First-principles data

1. reaction Cu(CH3CH(CH2)CH3)* + H* → Cu* + CH3CH(CH3)CH3* on Al/Cu-terminated η2-CuAl(001) (axes b < c < a): rev-vdW-DF2 copper-carbon distance in the activated complex (bond being broken) 2.10 Å, C-H separation at the saddle point for the nascent bond 1.68 Å, absolute value of the transition-state imaginary frequency, frozen slab 1065 cm-1, Bader charge on the adsorbate in the transition state (net) -0.61 e, ZPE correction to E_a,fwd 0.02 eV
2. clean aluminum (111) surface, ordered monolayer of the thiol C11H25NS (R-SH → RS* + ½ H2, R = 11-aminoundecyl), molecules packed at 4.15 per nm², 2 to a cell: optB88-vdW on rev-vdW-DF2 geometries (remark: this kind of calculation missed its lab check; such changes were mostly too negative; noisy by about 0.05 eV; a thicker slab binds a little more weakly) work function shift relative to the uncoated surface -1.40 eV
3. N adatom layer on the (100) face of rhodium, simulation cell of 1.16 nm² in the surface plane: rev-vdW-DF2 (remark: the surface itself rearranges) WF at 13.8 per nm² 6.15 eV, mean Bader partial charge summed over each adsorbate, at 13.8 adsorbates per square nanometer -0.71 e
4. monoclinic zirconium oxide, interstitial O, spin state with total moment 0 μB for defect charge +2 and 1 μB for defect charge +1: DD-r2SCAN (remark: one charge is never the lowest (negative U)) generalized coordinate change ΔQ, charge states +2/+1 4.25 amu^½ Å, largest atomic displacement between the +2 and +1 charge states 0.55 Å
5. wurtzite AgI, 180° domain wall, (11-20) wall plane, armchair wall separating inversion domains: r2SCAN+rVV10 (remark: not checked against measurements; the functionals may have ended in unlike forms of the wall; a lower form on the path isn't counted) γ_DW -4.2 mJ/m²
6. HfZrO4 (HZO) (Pc), defect pair of Sc incorporated on the Hf sublattice and Ta incorporated on the Hf sublattice, polar orthorhombic phase, Hf and Zr in alternate (001) planes, charge -1, spin 1/2, about C1 symmetry, nucleus: O with 1 Ta at 2.05 Å, 2 Zr at 2.10 to 2.20 Å and 1 Sc at 2.39 Å, 2.05 Å from the atom with the most spin: HSE06 hybrid DFT a_iso(¹⁷O) 2.74 MHz, ¹⁷O anisotropic hfi parameter (A∥ − a)/2 -2.60 MHz, eQV_zz/h at the ¹⁷O nucleus -1.32 MHz, asymmetry parameter η 0.82, N↑ − N↓ in the atom's Voronoi cell 0.024 electrons
7. splitting of CH3NCH* into CH3N* + CH* on the mixed silicon/titanium-terminated Ti5Si3(0001) surface: r2SCAN+rVV10//rev-vdW-DF2 (remark: the same calculation in rev-vdW-DF2 missed its lab check; run without spin, with rev-vdW-DF2's change with spin added; the program warned about an electronic state) activation barrier relative to the adsorbed reactant 1.13 eV
8. polar orthorhombic (Pca21) HfO2 with Ca on 3.12% of the cation sites and Mo on 3.12% of the cation sites, stress-free, one quasi-random Hf30CaMoO64 cell, uniform polarization reversal with oxygen crossing the cation planes, through Pbcm: DFT-LDA (remark: the same calculation in r2SCAN+rVV10 missed its lab check; real films switch at far lower fields) theoretical intrinsic coercivity from the steepest slope of the polarization-reversal path, forward 19.6 MV/cm, intrinsic coercive field for backward switching, from the steepest slope of the energy path 21.4 MV/cm
9. non-crystalline Ga-Zn oxide of metal composition Ga:Zn = 5:1, Ga atom (neighbours O at 1.81, 1.82, 1.84 and 1.92 Å; nearest metal Ga at 2.95 Å; 2.69 Å from the defect) at an O vacancy with two H 3.8 and 4.0 Å away (charge +1; as unbonded H and H on metal; the missing O was bonded to 3 Ga; the metals nearest to the vacant site are Ga at 1.7 Å, Ga at 2.1 Å, Ga at 2.5 Å, Ga at 3.0 Å and Ga at 3.4 Å): HSE06 on r2SCAN geometries (remark: a learned potential made the glass; this method's Ga and In couplings were 30 to 70% too small in two measured radicals; the isotropic part lacks core polarization; this form is never the stable one in HSE06) ⁶⁹Ga isotropic hyperfine coupling constant -32.6 MHz, smallest-magnitude principal value of the ⁶⁹Ga hyperfine tensor -31.8 MHz, ⁶⁹Ga hyperfine principal value (intermediate in magnitude) -32.7 MHz, largest-magnitude ⁶⁹Ga A-tensor principal component -33.2 MHz
10. non-crystalline In-Ga oxide of metal composition In:Ga = 1:1, O atom (of those within 4 Å) whose 1s level changes most at an O vacancy holding one H (charge +1): LAK ΔSCF on r2SCAN geometries (remark: not checked against measurements; a learned potential made the glass; without the cell's charged background, about 0.2 eV higher per unit of positive charge; some sites aren't minima in HSE06; some sites include a lasting rearrangement of the glass) ΔE_B(O 1s) relative to the O average in the defect-free film (mean of 24 sites) 0.23 eV, lowest of 24 site-resolved oxygen 1s binding-energy shifts, with the oxygen mean in the defect-free film taken as zero -0.62 eV, highest of 24 site-resolved oxygen 1s binding-energy shifts, with the oxygen mean in the defect-free film taken as zero 1.34 eV, O 1s ⟨ΔE_b⟩ over the 4 sites with bonds to 3 Ga (zero at the mean O binding energy of the film without defects) 0.57 eV, site-averaged oxygen 1s core-electron binding energy shift (ΔCEBE) for the 5 sites bonded to 2 indium and 1 gallium atoms, relative to the oxygen mean in the defect-free film 0.17 eV, site-averaged oxygen 1s core-electron binding energy shift (ΔCEBE) for the 4 sites bonded to 2 indium and 2 gallium atoms, relative to the oxygen mean in the defect-free film 0.23 eV
11. unfunctionalized RuO2(110), ordered monolayer of the phosphonic acid C12H27O3P (R-PO(OH)2 → RPO3H* + H*, R = dodecyl, H* on a surface anion), molecules packed at 3.4 per nm², 2 to a cell: BEEF-vdW on rev-vdW-DF2 geometries (remark: this kind of calculation missed its lab check; r2SCAN+rVV10's magnetism here may be an artefact; such changes were mostly too negative; a proton has passed between the heads, so the equation gives their average form; without spin, though the layer may be magnetic) work function shift relative to the uncoated surface -0.33 eV
12. the reaction CHNH* → CNH* + H* on Al-terminated D023-ZrAl3(110): rev-vdW-DF2 (remark: a much lower path may exist) carbon-hydrogen distance in the activated complex (bond being broken) 1.69 Å, absolute value of the transition-state imaginary frequency, frozen slab 800 cm-1, Bader charge on the adsorbate in the transition state (net) -2.10 e, ZPE correction to E_a,fwd -0.19 eV